## NbNi₁₄Zn (P4/mmm), Co_Ni defect (site 4 of 5), 1 of 28 replaced
r2SCAN meta-GGA results
ΔE_sub: 0.35 eV

## MoMnIrSi (F4̄3m)
SevenNet-l3i5 (machine-learned potential) results
bulk modulus: 220 GPa